DFT results

crystal  space group  case  method  remark  ¹³C hyperfine A-tensor eigenvalue closest to zero [MHz]  middle principal component of the carbon-13 HFC tensor (ordered by magnitude) [MHz]  A(¹³C) principal value (largest in magnitude) [MHz]  core-polarization correction to the ¹³C Fermi-contact hyperfine coupling [MHz]
diamond (C)  -  point defect Sc_C, charge 0, spin 1/2, about Cs symmetry, nucleus: C with 4 C at 1.52 to 1.55 Å, 2.25 Å from the atom with the most spin, mean of 2 alike  DFT-HSE06  -  18.8  19.1  27.5  -2.42
4H-SiC  P63mc  Cl on C's site next to Ga on Si's site, 4H polytype, charge -1, spin 1/2, on the hexagonal site of C and the hexagonal site of Si, about C1 symmetry, nucleus: C with 4 Si at 1.84 to 1.89 Å, 1.84 Å from the atom with the most spin  DFT-HSE06  -  19.3  19.6  28.3  -1.62
sapphire (Al2O3)  -  C_O–Zn_Al, charge 0, spin 1/2, about C1 symmetry, nucleus: C with 1 O at 1.57 Å and 3 Al at 1.94 to 2.04 Å, part of the defect and with the most spin  DFT-HSE06  this charge is never the stable one  -4.15  -7.10  208  -80.1